Calculated properties

an isolated pair of neutral S and Sc atoms, lowest electronic state found
functional: scalar-relativistic r²SCAN
highest occupied orbital energy (0.45 Å apart): -2.31 eV
highest occupied orbital energy (0.5 Å apart): -2.75 eV
highest occupied orbital energy (0.6 Å apart): -4.50 eV
highest occupied orbital energy (0.7 Å apart): -5.15 eV
highest occupied orbital energy (0.8 Å apart): -3.77 eV
highest occupied orbital energy (0.9 Å apart): -3.34 eV

alpha-quartz silica, substitutional Cu impurity at the Si site, lowest formation energy configuration for each q
functional: HSE06
remark: the supercell may bias an open shell's anisotropy; not checked against measurements
transition level above the valence band top at a hydrostatic volume change of -1.5% (0/-1): 1.927 eV
transition level above the valence band top at a hydrostatic volume change of +1.5% (0/-1): 1.880 eV
transition level above the valence band top at -2% biaxial strain in the (001) plane (0/-1): 1.995 eV
transition level above the valence band top at +2% biaxial strain in the (001) plane (0/-1): 1.800 eV
transition level above the valence band top at -1% strain under uniaxial stress along [100] in the most favourable orientation (0/-1): 1.914 eV
transition level above the valence band top at +1% strain under uniaxial stress along [100] in the most favourable orientation (0/-1): 1.860 eV

Mo_i in amorphous W4N, largest-void insertion with ionic relaxation, mean of the per-site values
functional: r2SCAN
remark: a learned potential made the glass
Bader charge of Mo (at rest): 0.50 e
Bader volume of Mo (at rest): 13.9 Å³
magnetic moment of Mo (at rest): 0.0 μB
distance from Mo to its nearest atom (at rest): 2.07 Å

CH3NC(ads) on RhAl(110) with Al/Rh termination
functional: rev-vdW-DF2
shortest bond from adsorbate C to surface Rh: 1.92 Å
longest C-N bond length within the adsorbate: 1.41 Å
C-H bond length within the adsorbate: 1.10 Å

W (Im-3m), randomly placed interstitial H atoms, 3.0 per 100 lattice sites
functional: r²SCAN on PBEsol geometries
rough share of the projected density of states at the Fermi level (on W): 100 %
rough share of the projected density of states at the Fermi level (on H): 0.0 %

the gas-phase reaction GaCl(NH2)2 → GaCl(NH2) + NH2
functional: PBE0-D3(BJ)
remark: not checked against measurements
bond dissociation enthalpy at 298 K: 356.7 kJ/mol
reaction entropy at 298 K and 1 bar: 163 J/(mol K)

ordered In0.125Al0.875N (Cm), substitutional Ta impurity at the In site, ordered alloy
functional: DD-RSH-CAM
remark: spin-orbit coupling matters here, and is left out; less sure for a partly filled d or f shell
transition level above valence band (+2/+1): 3.88 eV
transition level below conduction band (+2/+1): 1.35 eV
transition level above valence band (+1/0): 4.68 eV
transition level below conduction band (+1/0): 0.55 eV

gallium nitride (P6_3mc), zirconium at a substitutional gallium site at the extrinsic stacking fault on the (0001) plane, q = +1
functional: r2SCAN
Bader charge of Zr (on the site nearest the fault plane): 2.30 e
distance from Zr to its nearest atom (on the site nearest the fault plane): 2.05 Å
Bader charge of Zr (far from the fault): 2.32 e
distance from Zr to its nearest atom (far from the fault): 2.052 Å